Calculated properties

Compound  Space group  Case  Functional  Remark  Result
Mg₂AgInTe₄  I4̄2m  Si on the In site, 1 out of 4  PBEsol  -  ΔE_sub 1.63 eV
Fe₃As(101̄0) slab  P6₃/mmc  t_film = 13.0 Å  LDA  -  net magnetic moment μ 1.52 μ_B/atom
LaCrAs2  R-3m  (11-20) surface, 8.0 Å film  HSEsol  doubtful: it includes the strain energy of another functional's geometry  γ_surf 1.22 J/m^2
Cs2TlVSe4  I-42m  (100) surface, 8.4 Å film  HISS  doubtful: it includes the strain energy of another functional's geometry  γ_surf 0.15 J/m^2
Sr2Ag3ZnAl4  P-4m2  -  r2SCAN  -  average DOS within approximately ±0.4 eV of the Fermi level 0.441 states/eV per atom
PtPdNi₂  Cm  neutral Pd-site vacancy, supercell size: 36 atoms, reference: pure elements  r²SCAN+rVV10  doubtful: it includes the strain energy of another functional's geometry  defect formation energy 1.74 eV
MgSc₃Au₂  P4/mmm  neutral antisite Au on the Sc sublattice (14-fold site), 54-atom supercell  PBEsol  -  average DOS within approximately ±0.4 eV of the Fermi level 0.852 states/eV per atom
FeCo₃Ni₄(112̄0) slab  R3m  t_film = 3.7 Å  r2SCAN  -  net magnetic moment μ 1.53 μ_B/atom
La₂Cu₄AsP₂  C222₁  -  r2SCAN  -  average DOS within approximately ±0.4 eV of the Fermi level 0.430 states/eV per atom; formation energy referenced to the I4̄m2 phases of La₂Cu₄P₃ and La₂Cu₄As₃ -8.115 meV/atom
BaSrAl2  Cmcm  (100) surface, 9.0 Å film  r2SCAN  -  average DOS within approximately ±0.2 eV of the Fermi level 1.157 states/eV per atom
MgSc₂Zn(110) slab  P4mm  t_film = 6.6 Å  HSEsol  -  average DOS within approximately ±0.2 eV of the Fermi level 0.655 states/eV per atom
FePtPdNi(100) slab  I4̄m2  t_film = 5.7 Å  BEEF-vdW  -  net magnetic moment μ 1.18 μ_B/atom